With PBE0-D3(BJ)/SMD//B3LYP-D4, we obtain for the aqueous cleavage of the Si-Si bond of SiH-Si across the dimer of a nine-atom cage cut from Si(100) and capped with H (a cluster model of silicon) by F⁻ (3 further explicit waters, etchant at 1 mol/L, associative path) (remark: this method missed its lab check) a Gibbs energy barrier at 25 °C (largest rise from the reactants or any minimum reached first) of 92.4 kJ/mol and a log10 of the Eyring rate per bond in s⁻¹ (25 °C, 1 mol/L of etchant) of -3.4.
With LC-ωPBE-D3(BJ)/SMD//B3LYP-D4, we obtain for Si(OH)2F–OSiH3 + H2O (aqueous Si–O cleavage, SiO2 cluster model) (associative pathway in pure water, 3 extra explicit H2O) (remark: this method missed its lab check) a Gibbs energy barrier at 25 °C (largest rise from the reactants or any minimum reached first) of 54.8 kJ/mol and a log10 of the Eyring rate per bond in s⁻¹ (25 °C, in pure water) of 3.2.
With ωB97M-V/C-PCM//B3LYP-D4, we obtain for the aqueous cleavage of the Si-C bond of Si(OH)3-CH=CH2 (a cluster model of a low-k film, as made or after a plasma) by water (3 further explicit waters, in pure water, an alternative to the lowest path found, direct path with no adduct) (remark: this method missed its lab check) a Gibbs energy barrier at 25 °C (largest rise from the reactants or any minimum reached first) of 181.7 kJ/mol.
With ωB97M-V/C-PCM//B3LYP-D4, we obtain for the cleavage of the Si-N bond in Si(NH2)3-NHSiH3 (Si3N4 cluster model) by aqueous HF in the presence of acetic acid (3 extra explicit H2O, [preassociated etchant] = 1 M, associative alternative to the lowest-energy path found) (remark: this method missed its lab check; ωB97M-V's Si-N barriers are far below those from measured etch rates) a Gibbs energy barrier at 25 °C (largest rise from the reactants or any minimum reached first) of 56.1 kJ/mol.
Calculations on the aqueous oxidation of the Si-H bond of Si(OSiH3)3-H (a cluster model of silicon's native oxide) by H2O2 with HCl (3 more explicit waters, c(etchant) = 1 mol/L, etchant preassembled, oxidation in multiple steps) with LC-ωPBE-D3(BJ)/SMD//B3LYP-D4 (remark: this method missed its lab check) yield a Gibbs energy barrier at 25 °C (largest rise from the reactants or any minimum reached first) of 137.3 kJ/mol and a log10 of the Eyring rate per bond in s⁻¹ (25 °C, 1 mol/L of preassociated etchant) of -11.3.
With LC-ωPBE-D3(BJ)/SMD//B3LYP-D4, we obtain for the aqueous cleavage of the Si-Si bond of Si(OH)3-SiH3 (a cluster model of silicon) by HCl (3 further explicit waters, etchant at 1 mol/L, its parts already together, an alternative to the lowest path found, associative path) (remark: this method missed its lab check) a Gibbs energy barrier at 25 °C (largest rise from the reactants or any minimum reached first) of 135.7 kJ/mol.
Calculations on Ga(OH)2(H2O)–PH2 + H2O (aqueous Ga–P cleavage, GaP cluster model) (hydrolysis pathway, in pure water, 2 extra water molecules treated explicitly) with ωB97M-V/SMD//B3LYP-D4 (remark: this method missed its lab check; the metal has fewer neighbors than in many solids, so may react far more easily than its film; the metal may hold too few waters; ωB97M-V's barriers on metals are below measured ones) yield a Gibbs energy barrier at 25 °C (largest rise from the reactants or any minimum reached first) of 70.5 kJ/mol and a log10 of the Eyring rate per bond in s⁻¹ (25 °C, in pure water) of 0.4.
With LC-ωPBE-D3(BJ)/SMD//B3LYP-D4, we obtain for the aqueous cleavage of the Si-Ge bond of Si(GeH3)F2-GeH3 (a cluster model of SiGe) by HF (3 further explicit waters, etchant at 1 mol/L, an alternative to the lowest path found, associative path) (remark: this method missed its lab check; ωB97M-V's barriers for Ge and SiGe are far above those from measured etch rates) a Gibbs energy barrier at 25 °C (largest rise from the reactants or any minimum reached first) of 83.5 kJ/mol.
Calculations on HF-induced Si–Si bond breaking in water at a Si(OH)2-Si edge position of the H-passivated Si10 cage mimicking Si(100) (1 M etchant, 3 more waters treated explicitly, associative channel) with ωB97M-V/SMD//B3LYP-D4 (remark: this method missed its lab check; the vibrations don't confirm a saddle) yield a Gibbs energy barrier at 25 °C (largest rise from the reactants or any minimum reached first) of 57.5 kJ/mol, a log10 of the Eyring rate per bond in s⁻¹ (25 °C, 1 mol/L of etchant) of 2.7 and a log10 of the second-order Eyring rate constant per bond in L mol⁻¹ s⁻¹ (25 °C, dilute limit) of 2.7.
With DLPNO-CCSD(T)/CBS//B3LYP-D4 plus ωB97M-V/SMD solvation, we obtain for the Si-N cleavage reaction in the SiN_x wet etch by aqueous HCl (model cluster Si(OH)3-NH2) (associative route in 1 M pre-associated etchant with 3 extra explicit solvent waters) (remark: this method missed its lab check; ωB97M-V's Si-N barriers are far below those from measured etch rates) a Gibbs energy barrier at 25 °C (largest rise from the reactants or any minimum reached first) of 44.8 kJ/mol and a log10 of the Eyring rate per bond in s⁻¹ (25 °C, 1 mol/L of preassociated etchant) of 4.9.
Calculations on the aqueous oxidation of the Si-Ge bond of SiH(GeH3)2-GeH3 (a cluster model of SiGe) by peracetic acid (3 further explicit waters, etchant at 1 mol/L, multistep oxidation) with ωB97M-V/SMD//B3LYP-D4 (remark: this method missed its lab check; ωB97M-V's barriers for Ge and SiGe are far above those from measured etch rates) yield a Gibbs energy barrier at 25 °C (largest rise from the reactants or any minimum reached first) of 121.2 kJ/mol, a log10 of the Eyring rate per bond in s⁻¹ (25 °C, 1 mol/L of etchant) of -8.4 and a log10 of the second-order Eyring rate constant per bond in L mol⁻¹ s⁻¹ (25 °C, dilute limit) of -8.4.
Calculations on Si–N bond scission by aqueous HF/HCl in the SiN_x model cluster Si(NHSiH3)2(OH)-NHSiH3 (3 extra explicit H2O, [preassociated etchant] = 1 M, associative alternative to the lowest-energy path found) with LC-ωPBE-D3(BJ)/SMD//B3LYP-D4 (remark: this method missed its lab check; ωB97M-V's Si-N barriers are far below those from measured etch rates) yield a Gibbs energy barrier at 25 °C (largest rise from the reactants or any minimum reached first) of 34.6 kJ/mol.
With LC-ωPBE-D3(BJ)/SMD//B3LYP-D4, we obtain for Si-N bond breaking by H2O (NH3-assisted, aqueous, Si3N4 cluster model Si(NHSiH3)2(OH)-NHSiH3) (1 M etchant, 3 more waters treated explicitly, associative channel) (remark: this method missed its lab check; ωB97M-V's Si-N barriers are far below those from measured etch rates) a Gibbs energy barrier at 25 °C (largest rise from the reactants or any minimum reached first) of 67.9 kJ/mol and a log10 of the Eyring rate per bond in s⁻¹ (25 °C, 1 mol/L of etchant) of 0.9.
With r²SCAN-D4/SMD//B3LYP-D4, we obtain for Ge(SiH3)(OH)2–SiH3 + H2O (aqueous Ge–Si cleavage, SiGe cluster model) (+3 explicit H2O, pure H2O, direct, no adduct, not the lowest path found) (remark: this method missed its lab check; ωB97M-V's barriers for Ge and SiGe are far above those from measured etch rates) a Gibbs energy barrier at 25 °C (largest rise from the reactants or any minimum reached first) of 152.4 kJ/mol.
With ωB97M-V/SMD//B3LYP-D4, we obtain for the aqueous cleavage of the Si-N bond of Si(SiH3)2(NH2)-NHSiH3 (a cluster model of silicon-rich nitride) by acid hydrolysis with H3O⁺ (1 M etchant, 3 more waters treated explicitly, associative channel) (remark: this method missed its lab check; ωB97M-V's Si-N barriers are far below those from measured etch rates) a Gibbs energy barrier at 25 °C (largest rise from the reactants or any minimum reached first) of 31.3 kJ/mol, a log10 of the Eyring rate per bond in s⁻¹ (25 °C, 1 mol/L of etchant) of 7.3 and a log10 of the second-order Eyring rate constant per bond in L mol⁻¹ s⁻¹ (25 °C, dilute limit) of 8.7.
With DLPNO-CCSD(T)/CBS//B3LYP-D4 plus ωB97M-V/SMD solvation, we obtain for the reaction of Si(OH)3-OPO(OH)2 (phosphosilicate glass model cluster) with liquid water to break the Si–O bond (associative pathway in pure water, 3 extra explicit H2O) (remark: this method missed its lab check) a Gibbs energy barrier at 25 °C (largest rise from the reactants or any minimum reached first) of 48.7 kJ/mol and a log10 of the Eyring rate per bond in s⁻¹ (25 °C, in pure water) of 4.3.